compound & case & theory & remark & ΔEB(Si 2p) relative to the same atom in the defect-free system [eV] \\
\hline
SiO2 on Si(110) & Si atom (bonded to 1 H at 1.52 Å, 1 O at 1.72 Å and 3 Si at 2.36 to 2.43 Å; bonded to the added H; 0.5 Å into the Si from the interface) at interstitial H (charge -1; 0.1 Å into the Si from the interface) in a stack & HSE06 ΔSCF & atoms' shifts narrowly missed their lab check; one small model of the interface; the frozen core made Si's shifts 12% too large in test molecules & -0.96 \\